First-principles data

r²SCAN run on rhombohedral CaSn(BO3)2 (space group R-3, No. 148) finished: ε_inf = 3.09, lowest optical phonon frequency ω_opt(Γ) = 170 cm-1, maximum phonon frequency ω_max at Γ (with NAC) = 1397 cm-1
r²SCAN run on KBi(SO4)2 (space group P-3) finished: mass density = 3.95 g/cm³, energy relative to competing phases = 37 meV per atom, cohesive energy per atom = 4.28 eV/atom
r2SCAN, averaged at 300 K run on alpha-SnS (space group Pnma) finished: average effective mass of holes = 0.73 m₀; vs experiment: hole mass = 0.95 m_e (orthorhombic, density-of-states)
r²SCAN run on Pt7Sb (space group Fm-3m) finished: volume = 15.9 Å^3/atom
r²SCAN run on rhombohedral Ba2Rh3Pt (space group R-3m, No. 166) (remark: the magnetic order is undecided) finished: largest atom-resolved magnetic moment = 0.20 μB, μ_0M = 0.05 T, Fermi-level spin polarization magnitude = 38 %, FM stabilisation energy against the most favourable competing order = 1.3 meV per magnetic atom
HSE run on LiTeF5 (space group I4) finished: calculated band gap = 7.08 eV
HSE run on monoclinic CaB2O4 (space group C2, No. 5) finished: calculated band gap = 7.12 eV
r²SCAN run on NaTaWB6 (space group R3m) finished: formation enthalpy = -0.39 eV/atom
r2SCAN+D4 run on α-Hg2MoO4 finished: minimum splitting between the top two valence bands near the VBM = 0.63 eV, minimum eigenvalue of the hole effective-mass tensor = 0.43 m₀, effective hole mass m_h* along the direction of largest mass = 1.12 m₀, splitting between the top two valence bands at the VBM = 0.84 eV, in-plane hole effective mass anisotropy (max/min) = 2.0, hole effective mass along the lightest in-plane direction = 0.43 m₀
r2SCAN, quasi-harmonic to first order run on trigonal LiNi2Ga3 (space group P-3m1, No. 164) finished: mean linear thermal expansion coefficient at 300 K from r2SCAN = 19.1 10⁻⁶/K, thermodynamic Gruneisen parameter γ_th at T = 300 K from the r2SCAN meta-GGA = 2.26, thermal pressure coefficient αK_T at 300 K calculated with r²SCAN = 6.99 MPa/K
r2SCAN, for the best-conducting or the mean polarisation run on tetragonal Li2BaBi2 (space group P4/nmm, No. 129), wavelength: 633, thickness: 10 finished: lowest plasmon energy (best-conducting or mean polarization) = 1.99 eV
r2SCAN+rVV10 run on Cd2SeBr2 (space group R-3m) finished: volume = 26.2 Å^3/atom